Computed values

rev-vdW-DF2 gives 4-atom Zn cluster on clean Si(100), p(2×2) asymmetric-dimer reconstruction (prior to any reaction with the substrate) (remark: the same calculation in r2SCAN+rVV10 missed its lab check) a heaped or upright form energy, taken relative to the flat-lying form of 0.28 eV.
DFT-r2SCAN predicts that a Zn atom (bonded to 4 O; 3.38 Å from the defect) (the higher in coupling of 2 such) at an O vacancy holding one H (charge +1; as H on metal; the missing O was bonded to 1 Ga and 2 Zn; nearest metals Ga at 1.8 Å, Zn at 1.9 Å, Zn at 2.4 Å, Zn at 3.3 Å and Zn at 3.4 Å) in a-GaZnO (Ga:Zn = 1:2) (remark: such values missed their lab check; a learned potential made the glass) has a C_Q(⁶⁷Zn) of 32.5 MHz and an electric-field-gradient (EFG) asymmetry η of 0.74.
HSE06 on r2SCAN geometries predicts that an O atom (bonded to 2 In and 2 Ga; 2.75 Å from the defect) at an O vacancy holding two H (charge 0; as two H on metals; the missing O was bonded to 3 Ga; nearest metals Ga at 1.9 Å, Ga at 2.3 Å, Ga at 2.7 Å, Ga at 3.0 Å and Ga at 3.3 Å) in a-InGaO (In:Ga = 1:2) (remark: such values missed their lab check; a learned potential made the glass; includes a lasting rearrangement of the glass) has a ¹⁷O quadrupole coupling C_Q (eQV_zz/h) of -1.66 MHz.
DFT-r2SCAN predicts that a defect pair of C at the B position and a H interstitial in c-boron nitride (charge -2, C1 but nearly Cs symmetry, local vibrational mode: the highest of 3, mainly a stretch of C-H) has a harmonic frequency shift on replacing the defect's hydrogen with deuterium of -941.2 cm⁻¹, a harmonic isotopic frequency ratio ω_H/ωD (D substituted for the H atom of the defect) of 1.365 and a Δω_harm (¹²C→¹³C at defect C) of -9.0 cm⁻¹.
ωB97M(2) with measured sublimation enthalpies gives the reaction Rh(C2H4)2Cp(g) + 1/2 CH3OH(g) → Rh(s) + CpH(g) + 2 C2H4(g) + 1/2 HCHO(g) (remark: the same calculation in ωB97M-V missed its lab check) a reaction enthalpy ΔH at T = 298 K of 0.95 eV.
PBE0-D3(BJ)//ωB97X-D3(BJ) predicts that gaseous PdCpH (name: (cyclopentadienyl)hydridopalladium) (remark: not checked against measurements) has an IE_v of 7.51 eV, a first adiabatic ionization energy (cation relaxes to a rearranged structure) of 6.35 eV, a vertical electron affinity EA_v of 1.01 eV and an electron affinity E(optimized neutral) − E(optimized anion) of 1.50 eV.
LDA + Kubo-Greenwood on PBEsol geometries predicts that a-Ti36Si24O40 (static configuration from a melt quench) (remark: the same calculation in r2SCAN missed its lab check on glasses; the true value may be far higher, owing to localization; glasses richer in Si come out far too low; its elements have begun to separate, so it may depend on the cell's size; a learned potential made the glass) has a resistivity at 0 K of 351 μΩ cm.
HSE06 ΔSCF on r2SCAN+rVV10 geometries predicts that a Si atom (in C4H12NSi; bonded to 2 H and N, and to O of the surface) of the adsorbed product of the step O-H* + SiH2(NEt2)2 → O-SiH2(NEt2)* + HNEt2 on hydroxylated m-HfO2(-111) surface with terminal OH, bridging OH and H2O coverages of 2.3, 2.3 and 2.3 nm⁻² (θ = 0.76 nm⁻²) (remark: its lab check passed, but had no case like this; the product may have lower forms) has an EB(Si 2p3/2) (adsorbate-free surface E_vac = 0, calibrated to one experimental line) of 105.94 eV.
DFT-PBEsol predicts that the band of the Si-H stretch of SiH3 bonded to O (the 2nd highest in wavenumber of 3 such; one mode per cell) at the reacting site after the step O-H* + SiH3(NiPr2) → O-SiH3* + HNiPr2 on amorphous InGaZnO4 with 6.9 OH per nm² (1.2 nm² cell) (remark: one small patch, and a learned potential made the glass; the product may have lower forms) has a bond length averaged over the stretching bonds of 1.504 Å.
rev-vdW-DF2 gives the elementary step CHCHCHCCH* + O* → CHCCHCHC* + OH* on Cu(111) (remark: this method missed its lab check) an activation energy Ea (reference: reactants adsorbed separately) of 0.98 eV.
DFT-HSE06 gives an Mn atom at an interstitial site inside a suspended 2H-MoSe2 monolayer (remark: the same atoms are lower as another defect; a hybrid suits the metal reservoir poorly; not checked against measurements) a neutral-defect formation energy with μ_Mn from α-Mn of 3.36 eV.
RPBE//rev-vdW-DF2 predicts that the reaction Sc(Me-amd)3* → Sc(CH3NC(CH3)NCH2)(Me-amd)2* + H* on Al/Sc-terminated Al3Sc(111) precovered with 2.0 Me-amd per nm² (2.03 nm² cell, Me-amd: N,N'-dimethylacetamidinate) (remark: the layer rearranges into a higher form than its reference, and a lower one may exist; the reactant is unbound in this method, so this means little) has a forward barrier Ea,fwd, referenced to the adsorbed reactant of 3.21 eV.